MoRu<sub>2</sub>Ti<sub>3</sub> in P-3m1, No. 164 by DFT (PBEsol) => ρ<sub>calc</sub> 8.442 g/cm^3, average nearest-neighbor distance 2.638 angstrom, cell length a 4.343 angstrom, lattice parameter c 10.64 angstrom, Ru-site bond distance averaged over the first neighbor shell 2.802 angstrom
Mn2Zr2CSn2 in I4/mmm by DFT (PBEsol) => ρ<sub>calc</sub> 7.657 g/cm^3, average nearest-neighbor distance 2.311 angstrom, cell length a 4.054 angstrom, lattice parameter c 14.29 angstrom, mean distance between the tin site and the 9 closest atoms 2.851 angstrom